DFT results

Calculations on a thin film exposing the (001) face of Pd₂Al intermetallic (≈15 Å thick, Pd → Pt substitution at the outermost Pd sites) with DFT-PBEsol (remark: doubtful) yield a density of states within about 0.2 eV of the Fermi energy of 0.288 states/eV per atom. With DFT-PBEsol, we obtain for a (001)-oriented surface of tantalum vanadium germanide TaV₂Ge₆ in C222, no. 21 (13.2 Å thick film) a density of states within about 0.2 eV of the Fermi energy of 0.663 states/eV per atom, a spin polarization near the Fermi level of -5.09 % and a maximum site-projected spin moment of 1.186 μB. With DFT-r2SCAN, we obtain for a (101)-oriented surface of V₅Cr₄Zn intermetallic in P4/mmm, no. 123 (8.6 Å thick film) a density of states within about 0.2 eV of the Fermi energy of 1.013 states/eV per atom. Calculations on CoAu₂CuSn₄ intermetallic in P3m1, no. 156 with MS1 yield a density of states within about 0.2 eV of the Fermi energy of 0.409 states/eV per atom. With HSE03+SOC, we obtain for a sheet of TiSnSe2Te2 in P2/m (1 layer) (remark: doubtful: the k-mesh, or the interpolation on it, may be too coarse) a density of states within about 0.2 eV of the Fermi energy of 0.201 states/eV per atom. Calculations on the (101) surface of Ti4CoGe3 in I4/mcm (11.0 Å film) with DFT-HSE06 yield a density of states within about 0.2 eV of the Fermi energy of 0.536 states/eV per atom. Calculations on TaWS3Se in Pm with rVV10 yield a density of states within about 0.2 eV of the Fermi energy of 0.416 states/eV per atom, a Voigt–Reuss–Hill shear modulus of 32.81 GPa, a Young's modulus (Voigt–Reuss–Hill average) of 82.11 GPa and a Poisson's ratio (Hill) of 0.251. Calculations on a (010)-oriented surface of CaAuZn₂ intermetallic in Cmcm, no. 63 (9.9 Å thick film) with BEEF-vdW (remark: doubtful) yield a density of states within about 0.2 eV of the Fermi energy of 0.581 states/eV per atom. Calculations on a (100)-oriented surface of scandium hafnium germanide Sc₂HfGe₂ in P4/mbm, no. 127 (7.1 Å thick film) with DFT-PBEsol yield a density of states within about 0.2 eV of the Fermi energy of 1.522 states/eV per atom. Calculations on a (11-20)-oriented surface of SrCa₂Zn₂Ga₂ intermetallic in R-3m, no. 166 (6.7 Å thick film) with DFT (LDA) yield a density of states within about 0.2 eV of the Fermi energy of 0.876 states/eV per atom. Calculations on a (100)-oriented surface of Mg₆RhAg intermetallic in I4/mmm, no. 139 (9.1 Å thick film) with DFT-r2SCAN yield a density of states within about 0.2 eV of the Fermi energy of 0.440 states/eV per atom. With DFT-PBEsol, we obtain for NiSi in C2/m a density of states within about 0.2 eV of the Fermi energy of 0.295 states/eV per atom and a mean Fermi velocity ⟨vF⟩ of 6.602 10⁵ m/s. With r²SCAN+SOC, we obtain for a (001)-oriented surface of Ag₂Cu₃Al intermetallic in P2/m, no. 10 (13.1 Å thick film) a density of states within about 0.2 eV of the Fermi energy of 0.276 states/eV per atom. Calculations on GdCuIn intermetallic in P-62m, no. 189 with DFT-r2SCAN (remark: doubtful: it relaxed to a cell whose proportions differ from the given one's by over 8%) yield a density of states within about 0.2 eV of the Fermi energy of 0.490 states/eV per atom, a spin polarization near the Fermi level of -12.82 % and a maximum site-projected spin moment of 7.297 μB. Calculations on a (001)-oriented surface of zirconium silicide Zr₈Si in I4/mmm, no. 139 (4.2 Å thick film) with DFT-PBEsol yield a density of states within about 0.2 eV of the Fermi energy of 1.231 states/eV per atom. With DFT-r2SCAN, we obtain for the (100) surface of BaAuZnGa2 in I-4m2 (4.6 Å film) a density of states within about 0.2 eV of the Fermi energy of 0.592 states/eV per atom. Calculations on Sc₄PtCu₂Al intermetallic in R-3m, no. 166 with DFT-PBEsol yield a density of states within about 0.2 eV of the Fermi energy of 0.728 states/eV per atom, a Voigt–Reuss–Hill shear modulus of 42.21 GPa, a Young's modulus (Voigt–Reuss–Hill average) of 111.4 GPa, an elastic stiffness c11 of 167.1 GPa, an elastic stiffness c12 of 81.97 GPa and an elastic stiffness c13 of 62.76 GPa. With DFT-r2SCAN, we obtain for a (100)-oriented surface of Fe₃Ni intermetallic in Immm, no. 71 (8.6 Å thick film) a density of states within about 0.2 eV of the Fermi energy of 0.821 states/eV per atom, a spin polarization near the Fermi level of -66.43 % and a maximum site-projected spin moment of 3.115 μB. Calculations on the (100) surface of RhCu in I41/amd (11.1 Å film) with DFT-r2SCAN yield a density of states within about 0.2 eV of the Fermi energy of 1.194 states/eV per atom. Calculations on a (100)-oriented surface of cesium cobalt phosphide CsCo₂P₂ in I4/mmm, no. 139 (3.6 Å thick film) with DFT-HSE06 yield a density of states within about 0.2 eV of the Fermi energy of 0.717 states/eV per atom. Calculations on a (001)-oriented surface of sodium ruthenium lead oxide NaRuPb₂O₆ in P2₁/c, no. 14 (8.1 Å thick film) with DFT-PBEsol (remark: doubtful: the cells may differ in a second way, such as a distortion that only some of them made, so their differences needn't come from the stated change) yield a density of states within about 0.2 eV of the Fermi energy of 0.228 states/eV per atom, a spin polarization near the Fermi level of 76.35 % and a maximum site-projected spin moment of 0.510 μB. Calculations on a (100)-oriented surface of La₄Ag₃Sn intermetallic in I4/mmm, no. 139 (5.4 Å thick film) with DFT-PBEsol yield a density of states within about 0.2 eV of the Fermi energy of 1.374 states/eV per atom. Calculations on a thin film exposing the (110) face of Zr₈Sn intermetallic (~14 Å thick ({100} of the parent cubic lattice), outermost Zr replaced by Sc) with DFT-HSE06 yield a density of states within about 0.2 eV of the Fermi energy of 1.087 states/eV per atom. With DFT-HSE06, we obtain for the (110) surface of Pd2AuCu3 in P4/mmm (8.6 Å film) a density of states within about 0.2 eV of the Fermi energy of 0.164 states/eV per atom.